compound & symmetry & system & theory & remark & principal ²⁹Si hyperfine value (smallest in size) [MHz] & principal ²⁹Si hyperfine value (middle in size) [MHz] & principal ²⁹Si hyperfine value (largest in size) [MHz] \\
\hline
β-silicon nitride & - & carbon–carbon defect pair (C_{Si}–C_{Si}), charge -1, spin 1/2, about C1 symmetry, nucleus: Si with 4 N at 1.63 to 1.80 Å, 2.98 Å from the atom with the most spin & HSE06 & this charge is never the stable one; the isotropic part lacks core polarization & -43.6 & -43.6 & -51.6 \\
silicon & - & substitutional rhodium (Rh_{Si}), charge 0, spin 1/2, about C3v symmetry, nucleus: Si with 4 Si at 2.35 to 2.36 Å, 6.06 Å from the atom with the most spin, mean of 3 alike & HSE06 & sensitive to the k-mesh; the isotropic part lacks core polarization & -28.6 & -29.6 & -44.1 \\
4H-silicon carbide & P63mc & hydrogen–hydrogen defect pair (H_{i}–H_{i}), 4H polytype, charge -1, spin 1/2, about C1 symmetry, nucleus: Si with 4 C at 1.89 to 1.90 Å and 1 H at 1.95 Å, 1.95 Å from the atom with the most spin & HSE06 & this charge is never the stable one; the isotropic part lacks core polarization & -28.7 & -30.0 & -30.5 \\
α-quartz SiO2 & P3221 & B on Si's site next to P on Si's site, charge -1, spin 1/2, about C1 symmetry, nucleus: Si with 4 O at 1.60 to 1.63 Å, 3.13 Å from the atom with the most spin & HSE06 & this charge is never the stable one; the isotropic part lacks core polarization & -8.82 & -9.25 & -15.7 \\